Computed values

WMoNSi (Pmm2) was studied in PBEsol (remark: without LO-TO splitting), where its highest zone-center phonon frequency equals 536 cm⁻¹.
Within PET-OMAD-S (machine-learned potential), In4As3Sb (I-42m) (remark: without LO-TO splitting) is found to have a highest zone-center phonon frequency of 215 cm⁻¹.
Within PBEsol, D022 niobium trialuminide (+1% [110] uniaxial strain) (remark: without LO-TO splitting) is found to have a highest zone-center phonon frequency of 362 cm⁻¹.
Within PBEsol, ordered Sc$_{0.5}$Al$_{0.5}$N (R$\bar{3}$m) ((0001) biaxial strain, ε = -0.8%) (remark: without LO-TO splitting) is found to have a highest zone-center phonon frequency of 691 cm⁻¹.